Calculated properties

According to rev-vdW-DF2, the (010) facet of triclinic Pt2Cu13 in P-1 (10.7 Å film) has a DOS near EF (about ±0.2 eV) of 0.374 states/eV per atom.
At the SCAN+rVV10 level, the (11-20) facet of rhombohedral Ti2NAs in R3m (9.4 Å film) shows a DOS near EF (about ±0.2 eV) of 0.435 states/eV per atom.
According to r²SCAN, the (100) facet of monoclinic Sc2Cr2CSi2 in C2/m (8.5 Å film) has a DOS near EF (about ±0.2 eV) of 0.528 states/eV per atom, a spin polarization around the Fermi energy of 4.08 % and a maximum site-projected spin moment of 3.073 μ_B.
At the vdW-DF-cx level, the (11-20) facet of rhombohedral CoPt2Ni in R-3m (6.7 Å film) shows a DOS near EF (about ±0.2 eV) of 1.431 states/eV per atom, a spin polarization around the Fermi energy of -60.28 % and a maximum site-projected spin moment of 2.043 μ_B.
According to GGA-PBEsol, half-Heusler NiMnSb in F-43m has a DOS near EF (about ±0.2 eV) of 0.245 states/eV per atom, a Fermi-surface average of vF of 8.151 10⁵ m/s, a spin polarization around the Fermi energy of 93.94 % and a maximum site-projected spin moment of 3.614 μ_B. Experiment gives it an ordered moment of 3.85 μB (half-Heusler, for Mn, spin moment only, XMCD sum rules).
At the r²SCAN+SOC level, the (11-20) facet of hexagonal Hf4GaAsN2 in P-6m2 (8.2 Å film) shows a DOS near EF (about ±0.2 eV) of 0.474 states/eV per atom.
At the r²SCAN level, the (100) surface of Mg6AgAl in I4/mmm (6.7 Å film) shows a DOS near EF (about ±0.2 eV) of 0.430 states/eV per atom.
According to GGA-PBEsol, the (001) surface of AuCuIn in I4/mmm (6.8 Å film) has a DOS near EF (about ±0.2 eV) of 0.481 states/eV per atom.